First-principles data

reaction Ru(PF3)5(g) + 5 (CH3)3CNH2(g) → Ru(s) + 5 CH3CCH(g) + 5 HCN(g) + 5 PH3(g) + 15 HF(g)
functional: optB88-vdW//rev-vdW-DF2
remark: this method missed its lab check, putting depositions too far uphill
E_elec(products) − E_elec(reactants): 36.34 eV
reaction free energy ΔG(T = 200 °C, pi = 1 bar for each gas): 15.47 eV
reaction free energy ΔG(T = 300 °C, pi = 1 bar for each gas): 11.74 eV
reaction free energy ΔG(T = 400 °C, pi = 1 bar for each gas): 8.02 eV

reaction MoO2Br2(g) + 3/2 HCHO(g) → Mo(s) + 3/2 CO2(g) + 2 HBr(g) + 1/2 H2O(g)
functional: RPBE//rev-vdW-DF2
remark: this method missed its lab check, putting depositions too far uphill
E_elec(products) − E_elec(reactants): 0.35 eV
reaction free energy ΔG(T = 200 °C, pi = 1 bar for each gas): -0.50 eV
reaction free energy ΔG(T = 300 °C, pi = 1 bar for each gas): -0.66 eV
reaction free energy ΔG(T = 400 °C, pi = 1 bar for each gas): -0.81 eV

reaction 15 CuAl2(s) + Al(CH3CH(CH2)CH3)3(g) → 4 Al4C3(s) + 15 CuAl(s) + 27/2 H2(g)
functional: r2SCAN+rVV10//rev-vdW-DF2
remark: this method missed its lab check, putting depositions too far uphill
E_elec(products) − E_elec(reactants): -1.22 eV
reaction free energy ΔG(T = 200 °C, pi = 1 bar for each gas): -10.07 eV
reaction free energy ΔG(T = 300 °C, pi = 1 bar for each gas): -11.29 eV
reaction free energy ΔG(T = 400 °C, pi = 1 bar for each gas): -12.53 eV

the reaction 1/2 [IrCl3]2(g) + 3/4 Si2H6(g) → Ir(s) + 3/2 SiCl2(g) + 9/4 H2(g)
functional: rev-vdW-DF2
remark: this method missed its lab check, putting depositions too far uphill
E_elec(products) − E_elec(reactants): -2.29 eV
reaction free energy ΔG(T = 200 °C, pi = 1 bar for each gas): -3.97 eV
reaction free energy ΔG(T = 300 °C, pi = 1 bar for each gas): -4.28 eV
reaction free energy ΔG(T = 400 °C, pi = 1 bar for each gas): -4.60 eV

reaction RhF6(g) + 7 AlI3(g) → RhAl(s) + 6 AlFI2(g) + 9/2 I2(g)
functional: RPBE//rev-vdW-DF2
remark: this method missed its lab check, putting depositions too far uphill
E_elec(products) − E_elec(reactants): -8.13 eV
reaction free energy ΔG(T = 200 °C, pi = 1 bar for each gas): -9.93 eV
reaction free energy ΔG(T = 300 °C, pi = 1 bar for each gas): -10.29 eV
reaction free energy ΔG(T = 400 °C, pi = 1 bar for each gas): -10.64 eV

the reaction 7 Al(CH3)3(g) + TiF4(g) → Al3Ti(s) + 4 AlF(g) + 21 CH3(g)
functional: RPBE//rev-vdW-DF2
remark: this method missed its lab check, putting depositions too far uphill
E_elec(products) − E_elec(reactants): 39.43 eV
reaction free energy ΔG(T = 200 °C, pi = 1 bar for each gas): 26.65 eV
reaction free energy ΔG(T = 300 °C, pi = 1 bar for each gas): 24.38 eV
reaction free energy ΔG(T = 400 °C, pi = 1 bar for each gas): 22.15 eV

reaction 1/2 [NiCl2]2(g) + 3 SiH3CH3(g) → NiSi2(s) + SiCl2(g) + 3 H2(g) + 3 CH4(g)
functional: r2SCAN+rVV10//rev-vdW-DF2
remark: this method missed its lab check, putting depositions too far uphill
E_elec(products) − E_elec(reactants): -2.64 eV
reaction free energy ΔG(T = 200 °C, pi = 1 bar for each gas): -4.25 eV
reaction free energy ΔG(T = 300 °C, pi = 1 bar for each gas): -4.58 eV
reaction free energy ΔG(T = 400 °C, pi = 1 bar for each gas): -4.91 eV

reaction Ti(N(CH3)2)3Cp(g) + 1/2 [AlCl3]2(g) + 7/2 H2(g) → TiAl(s) + CpH(g) + 3 HN(CH3)2(g) + 3 HCl(g)
functional: RPBE//rev-vdW-DF2
remark: this method missed its lab check, putting depositions too far uphill
E_elec(products) − E_elec(reactants): 3.80 eV
reaction free energy ΔG(T = 200 °C, pi = 1 bar for each gas): 2.33 eV
reaction free energy ΔG(T = 300 °C, pi = 1 bar for each gas): 1.97 eV
reaction free energy ΔG(T = 400 °C, pi = 1 bar for each gas): 1.62 eV